Calculations on GaPd5Zr (space group No. 123) (-1% uniaxial strain along [001]) with HSE06 yield a density of states within about 0.2 eV of the Fermi energy of 0.145 states/eV per atom, a strain energy of 0.703 meV atom⁻¹ and a uniaxial stress σ (positive in tension) of -1.536 GPa.

With PBEsol, we obtain for AlIn2Cd3 (space group No. 65) a density of states within about 0.2 eV of the Fermi energy of 0.385 states/eV per atom.

With MN15-L, we obtain for 1T-zirconium(IV) telluride (+0.8% uniaxial strain along [1-100]) a density of states within about 0.2 eV of the Fermi energy of 0.249 states/eV per atom and a mean Fermi velocity ⟨vF⟩ of 4.020 10⁵ m/s.

With HSE06, we obtain for Pt2La3Ge2 (space group No. 71) (on the lattice of La3Ni2Ge2) a density of states within about 0.2 eV of the Fermi energy of 0.490 states/eV per atom.

Calculations on InAg (space group No. 166) with r²SCAN yield a density of states within about 0.2 eV of the Fermi energy of 0.353 states/eV per atom, a mean Fermi velocity ⟨vF⟩ of 12.06 10⁵ m/s and a ΔE relative to P4mm of -3.48 meV atom⁻¹.

With r2SCAN+D3(BJ), we obtain for SbP5 (space group No. 8) (-4.5% biaxial strain in the (001) plane) a density of states within about 0.2 eV of the Fermi energy of 0.179 states/eV per atom, a strain energy of 35.66 meV atom⁻¹ and a mean in-plane stress σ∥ (positive = tensile) of -6.365 GPa.

With TASK, we obtain for AlIr2Ta2 (space group No. 127) (on the lattice of Ta2Co2Al) a density of states within about 0.2 eV of the Fermi energy of 0.428 states/eV per atom.

With r²SCAN, we obtain for Ti2TaFe (space group P4/mmm) a density of states within about 0.2 eV of the Fermi energy of 0.752 states/eV per atom and a mean Fermi velocity ⟨vF⟩ of 3.500 10⁵ m/s.

Calculations on ZnHg2Te3 (space group No. 71) (on the lattice of Cd2ZnTe3) with HSE06 yield a density of states within about 0.2 eV of the Fermi energy of 0.466 states/eV per atom.

Calculations on GeSiC (space group No. 164) (-1.2% biaxial strain in the (0001) plane) with LDA yield a density of states within about 0.2 eV of the Fermi energy of 0.173 states/eV per atom.

With PBEsol, we obtain for MnNF (space group Pmn21) (at 2 GPa) (remark: doubtful: it relaxed to a cell whose proportions differ from the given one's by over 8%) a density of states within about 0.2 eV of the Fermi energy of 0.530 states/eV per atom and a largest atomic spin magnetic moment of 1.656 μB.

With r2SCAN+SOC, we obtain for PtCoY2 (space group No. 123) (on the lattice of Y2CoNi) a density of states within about 0.2 eV of the Fermi energy of 0.407 states/eV per atom, a largest atomic spin magnetic moment of 1.437 μB and a maximum magnitude of the site-projected orbital moment of 0.053 μB.

With PBEsol, we obtain for Ni2IrSi6 (space group No. 139) a density of states within about 0.2 eV of the Fermi energy of 0.169 states/eV per atom.

Calculations on Ga2NbTi2 (space group No. 127) with r²SCAN yield a density of states within about 0.2 eV of the Fermi energy of 0.921 states/eV per atom, a G_VRH of 63.61 GPa, a Hill Young's modulus EH of 165.8 GPa, a C11 of 248.2 GPa, a C12 of 80.43 GPa and a C13 of 126.2 GPa.

Calculations on Cu3Ag2 (space group No. 139) with r²SCAN yield a density of states within about 0.2 eV of the Fermi energy of 0.277 states/eV per atom.

Calculations on Ni2WTiSi4 (space group No. 10) with LAK yield a density of states within about 0.2 eV of the Fermi energy of 0.414 states/eV per atom.

With HSE12s, we obtain for Y2RePt3Si4 (space group P-4m2) a density of states within about 0.2 eV of the Fermi energy of 0.277 states/eV per atom.

Calculations on AlB2-type titanium diboride (+3.6% uniaxial strain along [11-20], other dimensions held) with v2-sregTM yield a density of states within about 0.2 eV of the Fermi energy of 0.136 states/eV per atom.

With PBEsol, we obtain for Pd3In (space group Pm-3m) (-0.8% uniaxial strain along [111]) a density of states within about 0.2 eV of the Fermi energy of 0.823 states/eV per atom, a mean Fermi velocity ⟨vF⟩ of 3.530 10⁵ m/s, a strain energy of 0.672 meV atom⁻¹ and a uniaxial stress σ (positive in tension) of -1.586 GPa.

Calculations on TiLa2CaP4 (space group No. 10) with vdW-DF-cx yield a density of states within about 0.2 eV of the Fermi energy of 0.222 states/eV per atom.

With HSE06, we obtain for Cu2Pd5Cr (space group No. 139) (on the lattice of CrNi5Cu2) (remark: doubtful: it relaxed to a cell whose proportions differ from the given one's by over 8%) a density of states within about 0.2 eV of the Fermi energy of 0.423 states/eV per atom, a spin polarization near the Fermi level of 33.55 % and a largest atomic spin magnetic moment of 3.482 μB.

Calculations on Sn3NiMn2 (space group No. 65) with PBEsol yield a density of states within about 0.2 eV of the Fermi energy of 0.691 states/eV per atom, a spin polarization near the Fermi level of -40.85 %, a G_VRH of 52.91 GPa, a Hill Young's modulus EH of 137.7 GPa, a largest atomic spin magnetic moment of 2.120 μB and a ν_VRH of 0.301.

With HLE17, we obtain for SnIrCoMg (space group No. 216) a density of states within about 0.2 eV of the Fermi energy of 0.436 states/eV per atom, a mean Fermi velocity ⟨vF⟩ of 6.109 10⁵ m/s, a spin polarization near the Fermi level of -6.02 % and a largest atomic spin magnetic moment of 1.304 μB.

Calculations on CdHg2Te3 (space group No. 139) (on the lattice of Hg2ZnTe3) with HSE06 yield a density of states within about 0.2 eV of the Fermi energy of 0.372 states/eV per atom.